Calculated properties

alpha-GaN, defect pair of the Be interstitial and an Al-for-Ga substitution, charge +2, Cs symmetry, local vibrational mode: the 3rd highest of 10 found about its light atoms by PBEsol at r2SCAN's lattice (remark: further local modes may be missing) => mode frequency (harmonic) 763 cm-1
clean Pt(111), ordered monolayer of the phosphonic acid C6H2F5O3P (R-PO(OH)2 → RPO3H* + ½ H2, R = pentafluorophenyl), 3 molecules per nm², 1 per cell by optB88-vdW on rev-vdW-DF2 geometries (remark: not checked against measurements) => ΔE_rxn per molecule (vs uncoated surface + gas, negative if favourable) -1.27 eV
CH3NH2 adsorbed on η2-CuAl(001) terminated by Al and Cu (axes b < c < a) by RPBE//rev-vdW-DF2 (remark: the same calculation in rev-vdW-DF2 missed its lab check) => chemisorption or physisorption energy (negative if bound) -0.79 eV, reaction energy to form it from the gases CH4, NH3 and H2 0.37 eV
MoP (space group P-6m2), cleavage fracture on (0001) planes, WC-type structure, cut between atomic planes 1.59 Å apart, with P outermost on one side and Mo on the other, reconstructed in a cell of 6.47 × 6.47 Å at 60° by PBEsol on rescaled r2SCAN geometries (remark: not checked against measurements) => ideal work of separation to form two relaxed surfaces in the most favorable configuration found with r2SCAN 5.34 J m-2
thermal ALD recipe for Al3Sc with ScCl3 dosed before Al(CH3CH(CH2)CH3)3 on (111)-oriented, Al/Sc-terminated Al3Sc, doses: 10 Pa for 2 s then 100 Pa for 10 s, with 5 s purges by a mean-field microkinetic model on r2SCAN+rVV10//rev-vdW-DF2 (worse than guessing on published processes) (remark: this model missed its lab check; the cycles deposit an excess of the co-reactant's metal, with solid C favoured; the co-reactant alone keeps depositing its own metal) => net growth per cycle (GPC) of Sc at 300 °C 0.00 atoms/nm²
anatase-phase TiO2 in which 1 Be and 1 W replace Ti atoms in a cell of 16 formula units, lowest arrangement found, stress-free, space group P1 by r2SCAN+rVV10 (remark: not checked against measurements) => average length of the bonds to titanium 1.943 Å, CN_eff(Ti) 5.9, average length of the bonds to tungsten 1.877 Å, CN_eff(W) 5.3, average length of the bonds to beryllium 1.567 Å, CN_eff(Be) 3
CTi (space group Fm-3m), In impurity, rich limits set by the pure elements or spontaneous vacancies, ignoring other compounds by r2SCAN (remark: this method missed its lab check) => equilibrium E_a for C-vacancy-assisted diffusion from the ground-state site, Ti-rich 3.01 eV, Q (V_C mechanism, equilibrium, C-rich, from the most stable site) 5.31 eV
Bi-doped In2O3 (Ia-3, 4.8×10²⁰ cm⁻³, 1.56% of In sites substituted), periodic array of neutral dopants, site beside 6 O, at the undoped r2SCAN lattice, site symmetry -3, no spin-orbit coupling by TASK on r2SCAN geometries (remark: not checked against measurements; another form is close in energy, and other methods may prefer it) => ΔE_V on doping (host-core aligned) -0.012 eV, fraction of spectral weight preserved at the valence band edge 99 %, Bi character of the VBM 0.1 %, E_C(doped) − E_C(undoped) with the host cores aligned 0.165 eV, CBM spectral weight 87 %, CBM weight on Bi 2.4 %
clean TiO2(110) (rutile), band of the Mo-O stretch of O bonded to Mo (one mode per cell) at the reacting site after the step MoO2Cl2 → MoO2Cl* + Cl*, 1.1 nm² cell by rev-vdW-DF2 (remark: such values missed their lab check in r2SCAN+rVV10; the product may have lower forms) => harmonic normal-mode frequency 1003 cm-1
the intermediate in the aqueous cleavage of the Si-O bond of Si(NH2)(OH)2-OSiH3 (a cluster model of silicon oxynitride) by HF with H3PO4, 3 further explicit waters, etchant at 1 mol/L, its parts already together, associative path; at this point: adduct by B3LYP-D4/C-PCM => r(Si–O_leaving) 1.651 Å, Si–F bond distance (new bond) 1.780 Å, angle θ between the newly formed bond and the bond to the leaving group (LG) 92 °
cubic InP (space group F-43m), C interstitial, neutral, 2 unpaired electrons by HSE06 => d_NN(C–P) 1.69 Å, d_NN(C–In) 2.18 Å, interatomic distance r_C–In (2nd nearest In) 2.21 Å
added oxygen atom in amorphous Ti38B25N37, in one cell, at the most stable site, with nearby atoms Ti 1.93, Ti 2.04, Ti 2.08 Å away, without zero-point energy by r2SCAN (remark: not checked against measurements; a most stable site has a host atom moved to another place, and a lower one may have been missed; a learned potential made the glass) => solution energy per atom at the energetically most favourable site, relative to spin-triplet O2(g) -4.79 eV